DFT results

orthorhombic Cu3ZnAl2 intermetallic (Imma), (001) face, 6.3 Å thick film by DFT-r2SCAN → workfunction 4.75 eV
orthorhombic ScCu2Si (scandium copper silicide) (Cmcm), (001) face, 12.6 Å thick film by DFT-HSE06 → workfunction 3.85 eV
hexagonal PdNi5 intermetallic (P-6m2), (11-20) face, 5.1 Å thick film by HISS → workfunction 4.36 eV
orthorhombic Ir3B2 (iridium boride) (Fdd2), (010) face, 12.0 Å thick film by DFT (LDA) → workfunction 5.48 eV
tetragonal TaNb2 intermetallic (I4/mmm), (001) face, 4.9 Å thick film by r2SCAN+SOC → workfunction 3.58 eV
tetragonal TaPd8 intermetallic (I4/mmm), (100) face, 16.5 Å thick film by DFT-r2SCAN → workfunction 4.66 eV
orthorhombic ZrPdSb (zirconium palladium antimonide) (Pnma), (001) face, 15.8 Å thick film by DFT (LDA) → workfunction 4.00 eV
trigonal Sn3Ge4C (P3m1), (11-20) face, 10.1 Å thick film by DFT-HSE06 → workfunction 4.66 eV